Computed values

DD-RSH-CAM predicts that Y at the Li position (YLi) in ferroelectric TaLiO3 has a distance between Y and its nearest neighbor O in the +2 charge state of 2.16 angstrom, an Y dopant offset from the lattice site at q = +2 of 0.30 angstrom, a distance between Y and its nearest neighbor O in the +1 charge state of 2.16 angstrom and an Y dopant offset from the lattice site at q = +1 of 0.22 angstrom.
DD-RSH-CAM gives Y at the Sc position (YSc) in cubic Sc2O3 (on the 24d site with 6 O neighbours at a mean 2.12 Å) (remark: this charge state isn't settled) a distance between Y and its nearest neighbor O in the +2 charge state of 2.15 angstrom, an Y dopant offset from the lattice site at q = +2 of 0.17 angstrom, a distance between Y and its nearest neighbor O in the +1 charge state of 2.16 angstrom, an Y dopant offset from the lattice site at q = +1 of 0.02 angstrom, a distance between Y and its nearest neighbor O in the 0 charge state of 2.18 angstrom and an Y dopant offset from the lattice site at q = 0 of 0.03 angstrom.
HSE06 hybrid DFT gives Y at the Al position (YAl) in alpha-Al2O3 a distance between Y and its nearest neighbor O in the +1 charge state of 2.05 angstrom, an Y dopant offset from the lattice site at q = +1 of 0.34 angstrom, a distance between Y and its nearest neighbor O in the 0 charge state of 2.05 angstrom and an Y dopant offset from the lattice site at q = 0 of 0.31 angstrom.
HSE06 hybrid DFT predicts that Y at the Si position (YSi) in orthorhombic Si2ON2 in Cmc21, #36 has a distance between Y and its nearest neighbor O in the +3 charge state of 2.06 angstrom, an Y dopant offset from the lattice site at q = +3 of 2.47 angstrom, a distance between Y and its nearest neighbor O in the 0 charge state of 2.03 angstrom, an Y dopant offset from the lattice site at q = 0 of 0.86 angstrom, a distance between Y and its nearest neighbor O in the -1 charge state of 2.03 angstrom and an Y dopant offset from the lattice site at q = -1 of 0.39 angstrom.